Calculations on Mo at the coincidence interface of Cu(111) with N-terminated wurtzite AlN(000-1) (one solute atom per 0.72 nm², matched at 13:9 surface cells, rotated by 13.9°, AlN strained by -2.2% and -2.2%) with RPBE (remark: the same calculation in r2SCAN missed its lab check; an idealized interface, with no sites tried inside the AlN; the cell's two interfaces act on each other across the thin layer; the fracture surfaces are metastable; the conductor would break within itself first; includes a transfer of charge that parted faces wouldn't have) yield a Rice-Wang change in the work of separation per solute atom (negative if embrittling) (solute on the AlN fracture surface) of -3.44 eV.

Calculations on the aqueous etch step in which water breaks the Ge-O bond of Ge(OH)3-OSiH3 (cluster model for SiGe oxide) (etchant at 1 mol/L, no additional explicit waters, associative path other than the lowest found) with PBE0-D3(BJ)/SMD//B3LYP-D4 (remark: this method missed its lab check) yield a Gibbs energy barrier at 25 °C (largest rise from the reactants or any minimum reached first) of 103.0 kJ/mol.

With PBEsol + Kubo-Greenwood, we obtain for a random distribution of I on the Ir sublattice of Ir in Fm-3m (N_defects/N_sites = 5.8/100, static ions, directional average) a residual resistivity of 30.0 μΩ cm and a residual resistivity per defect concentration of 5.2 μΩ cm per % of sites.

With DD-PBE0 on HSE06 geometries, we obtain for La on Zr's site next to a vacancy of O in monoclinic ZrO2 in P21/c (charge -2, spin 1/2, on the O site with 3 Zr at a mean 2.09 Å, about C1 symmetry, nucleus: Zr with 6 O at 2.05 to 2.35 Å, 3.31 Å from the atom with the most spin) (remark: hardly checked against measurements for such a metal; much of the isotropic part may be the PAW potential's error; the isotropic part is numerically unsure by about 3 MHz; the orbital term is left out, and may be large; the isotropic part lacks core polarization) an isotropic ⁹¹Zr hyperfine coupling a of 7.04 MHz.

With r2SCAN meta-GGA, we obtain for a near-interface O_C defect in SiO2/4H-SiC(11-20) (depth 2.5 Å in 4H-SiC, interface 1) (remark: one site in one model; one charge is only metastable; the same calculation in HSE06 missed its lab check) a transition level above valence band of 4H-SiC (+2/+1) of -0.66 eV.

With HSE06 ΔSCF on r2SCAN+rVV10 geometries, we obtain for a surface Ga atom (bonded to 3 N, and to C of the adsorbate; 0.1 Å below the adsorbate-free surface's top heavy atom) beside intact adsorbed hexafluoroacetylacetone (enol) on bare, unpassivated (10-10) GaN (adsorbed at an areal density of 1.01/nm²) (remark: its lab check passed, but had no case like this; its calibration, in a metal, may not carry over; at best metastable, as a reacted form is lower) a core-level Ga 2p3/2 binding energy (from the vacuum level of the adsorbate-free surface, calibrated to one measured line) of 1122.25 eV.

Calculations on the uptake of one C4H6O6 by [Sb(OH)6]⁻ in water, releasing 2 H2O and forming [Sb(C4H4O6)(OH)4]⁻ (ligand, in any protonation state: L-tartrate) with ωB97M-V/SMD//B3LYP-D4 with 12 explicit outer waters plus a DLPNO-CCSD(T) correction found without them (remark: not checked against measurements, and ωB97M-V/SMD's mean absolute error on binding constants is 2.5 log units) yield a log10 of the equilibrium constant at 25 °C of 8.7.

Calculations on monolayer H-MoTe2 on a polar monolayer of CuBiP2S6 (√3×√3 on 1×1 cells, rotated by 30°, the polar layer strained to fit, the polar layer's dipole away from H-MoTe2, which lies on its side without the Cu) with r2SCAN+rVV10 (remark: not checked against measurements) yield an interlayer binding energy of 18.27 meV/Å², an interlayer spacing between the facing atomic planes of 3.400 Å, an electrostatic potential step (vacuum above minus below) of -0.278 V and an electron transfer from the polar layer to H-MoTe2 of -0.67 ×10¹² cm⁻².

With r2SCAN+rVV10, we obtain for a short-circuited RhAl(110)/HfO2(001)/RhAl(110) capacitor with a ferroelectric Pca2_1 film (8 cation planes thick, CsCl-type RhAl strained to fit the film, abrupt single-domain model, polarization counted from cubic fluorite, polarized from bottom to top, with one O moved from the film's outermost layer into the electrode at the bottom interface, one per 79 Å², neutral cell, planes counted from the interface that the polarization points away from) (remark: not checked against measurements; an electrode reconstructed) a mean cation Bader charge in cation plane 1 of 2.47 e, a mean cation Bader charge in cation plane 2 of 2.65 e, a mean cation Bader charge in cation plane 3 of 2.65 e, a mean cation Bader charge in cation plane 4 of 2.65 e, a mean cation Bader charge in cation plane 5 of 2.65 e and a mean cation Bader charge in cation plane 6 of 2.66 e.

Calculations on gaseous Ru(acac)(cod) (name: (acetylacetonato)(1,5-cyclooctadiene)ruthenium) with binary-encounter-Bethe (BEB) theory on G0W0 levels//ωB97X-D3(BJ) (remark: not checked against measurements) yield a total electron-impact ionization cross section at 8 eV of 0.165 Å², a total electron-impact ionization cross section at 10 eV of 1.66 Å², a total electron-impact ionization cross section at 12 eV of 3.96 Å², a total electron-impact ionization cross section at 15 eV of 8.97 Å², a total electron-impact ionization cross section at 20 eV of 18.8 Å² and a total electron-impact ionization cross section at 30 eV of 32.7 Å².

Calculations on a surface O atom (bonded to 3 Ti, and to Zr of the adsorbate; 0.8 Å below the adsorbate-free surface's top heavy atom) beside intact adsorbed ZrCl4 on bare anatase TiO2(101) (coverage 0.86 per nm²) with r2SCAN ΔSCF on r2SCAN+rVV10 geometries (remark: its lab check passed, but had no case like this) yield a core-level O 1s binding energy (from the vacuum level of the adsorbate-free surface, calibrated to one measured line) of 535.70 eV, a core-level O 1s binding-energy shift (relative to the substrate's own line) of 0.12 eV, an initial-state part of the O 1s shift (relative to the substrate's own line) of 0.03 eV and a final-state (screening) part of the O 1s shift (relative to the substrate's own line) of 0.09 eV.

With PBEsol ΔSCF on r2SCAN+rVV10 geometries, we obtain for an O atom (bonded to 3 Ta of the surface; one of 3 alike) of reacted O3 (split into 3 × O (on Ta)) on bare (110)-oriented tantalum surface (adsorbed at an areal density of 0.81/nm²) (remark: not checked against measurements; other products may be lower) a core-level O 1s binding-energy shift (relative to O bonded to O in gaseous O3, after adding the adsorbate-free surface's work function) of -6.14 eV.

With DFT-LDA, we obtain for vacancy-compensated Ce-doped ZnO in the layered hexagonal phase, kept flat, with 4.17% Ce and 4.17% vacancies per cation site (σ = 0, single SQS configuration, Zn44Ce2O48) (remark: not checked against measurements) a lattice constant a of 3.386 Å and a lattice constant c of 4.414 Å.

With DFT (PBEsol), we obtain for an interstitial zinc atom in GaSb-I (charge-neutral) (remark: from a small supercell, whose images affect the defect strongly) a distance from Zn to Ga (the 4 nearest Ga) of 2.73 Å and a distance from Zn to Sb (the 6 nearest Sb) of 3.08 Å.

With optB88-vdW on rev-vdW-DF2 geometries, we obtain for an ordered monolayer of the carboxylic acid C12H22O2 (R-COOH → RCOO* + ½ H2, R = undec-10-enyl) on bare (0001)-oriented cobalt surface (grafting density 3.81 molecules/nm², 1 per simulation cell) (remark: not checked against measurements) a reaction energy per molecule (from the uncoated surface and the gas, negative if favourable) of -2.31 eV.

With RPBE//rev-vdW-DF2, we obtain for HCl adsorbed on Si-terminated IrSi(011) (axes b < a < c) precovered with 5.1 OH per nm² (1.57 nm² cell) (remark: the same calculation in rev-vdW-DF2 missed its lab check on clean surfaces) an adsorption energy (negative if bound) of -0.03 eV and a change in adsorption energy from the clean surface (positive if weaker) of -0.03 eV.

With HSE06-D3(BJ)//r2SCAN+rVV10 with a CCSD(T) cluster correction, we obtain for the reaction O-SiH3* + HCOOH → O-SiH2(O2CH)* + H2 (co-reactant's ligand exchange; following O-H* + SiH3(NiPr2) → O-SiH3* + HNiPr2; the grafted Si is bonded to one O of the surface) on α-cristobalite SiO2(101) with 4.9 single silanols per nm² (1.63 nm² cell) (remark: not checked against measurements) an adsorption energy before reaction (negative if bound) of -0.76 eV, a reaction energy (from the separated reactants to the separated products) of -0.90 eV, a reaction energy (from the separated reactants to the adsorbed products, before desorption) of -0.95 eV and a desorption energy of the gaseous product of 0.04 eV.

Calculations on Al(CH3CH(CH2)CH3)Cl(ad) dissociation to Al(CH3CH(CH2)CH3)(ad) + Cl(ad) over RuAl(110) (Al/Ru termination) with r2SCAN+rVV10//rev-vdW-DF2 (remark: the same calculation in rev-vdW-DF2 missed its lab check; the slab's lower magnetic state isn't used) yield an activation barrier from the adsorbed reactant of 0.25 eV.

With r2SCAN meta-GGA, we obtain for the complex formed by beryllium on the aluminum site and a vacant nitrogen site in wurtzite AlN (μ_tot(q = +1) = 1 μB, μ_tot(q = 0) = 0 μB) (remark: this method missed its lab check) a transition level above valence band (+1/0) of 1.24 eV and a transition level below conduction band (+1/0) of 3.67 eV.

With HSE06 ΔSCF on r2SCAN geometries, we obtain for an O atom (neighbours Zn at 1.92 Å (which has 4 O), Zn at 2.01 Å (4 O), Zn at 2.07 Å (4 O), Zn at 2.12 Å (5 O)) in indium zinc oxide (amorphous, 1 In per 5 Zn) (defect-free quenched configuration #6) (remark: not checked against measurements; a learned potential made the glass) a core-level O 1s binding-energy shift (relative to its element's mean in the defect-free film) of -0.07 eV.

With HSE06 (partly with r2SCAN force constants) + T-matrix and Boltzmann transport, we obtain for magnesium on the tin site in rutile SnO2 (charge state -1, 1 unpaired electron, free-carrier scattering neglected, defect concentration 1 × 10²⁰ cm⁻³) (remark: the same calculation in r2SCAN missed its lab check on dopants that give free carriers; leaves out scattering by the defect's spin or reorientation; the change in the bonds probably reaches beyond the atoms calculated) a mean phonon-defect scattering rate from the mass change alone (1.5 THz) of 0.44 ns⁻¹, a mean phonon-defect scattering rate from the mass change alone (2 THz) of 1.4 ns⁻¹, a mean phonon-defect scattering rate from the mass change alone (3 THz) of 7.7 ns⁻¹, a mean phonon-defect scattering rate from the mass change alone (4 THz) of 27 ns⁻¹, a mean phonon-defect scattering rate from the mass change alone (6 THz) of 60 ns⁻¹ and a mean phonon-defect scattering rate from the mass change alone (8 THz) of 33 ns⁻¹.

With ωB97M-V/SMD//B3LYP-D4, we obtain for the aqueous cleavage of the Si-N bond of Si(OH)3-NHSiH3 (a cluster model of silicon nitride) by acid hydrolysis with H3O⁺ (1 further explicit water, etchant at 1 mol/L, associative path) (remark: this method missed its lab check; the change with temperature is unreliable; with so few waters the barrier may be far off; ωB97M-V's Si-N barriers are far below those from measured etch rates) a Gibbs energy barrier at 80 °C (largest rise from the reactants or any minimum reached first) of 31.7 kJ/mol, a log10 of the Eyring rate per bond in s⁻¹ (80 °C, 1 mol/L of etchant) of 8.2, a Gibbs energy barrier at 160 °C (largest rise from the reactants or any minimum reached first) of 43.3 kJ/mol and a log10 of the Eyring rate per bond in s⁻¹ (160 °C, 1 mol/L of etchant) of 7.7.

With ωB97M-V/C-PCM//B3LYP-D4, we obtain for ethylenediamine-promoted Si–O bond hydrolysis of the SiO2 cluster model Si(OSiH3)3-OH in water (plus 3 explicit H2O, etchant conc. 1 M, proceeding associatively) (remark: this method missed its lab check) a Gibbs energy barrier at 25 °C (largest rise from the reactants or any minimum reached first) of 47.6 kJ/mol and a log10 of the Eyring rate per bond in s⁻¹ (25 °C, 1 mol/L of etchant) of 4.5.

With r2SCAN meta-GGA, we obtain for tantalum on the niobium site in NbN (niobium nitride) in P-6m2 a Bader charge of Ta of 1.75 e, a magnetic moment of Ta of 0 μB, a relaxation volume of -0.1 Å³ and a shortest Ta-N distance of 2.21 Å.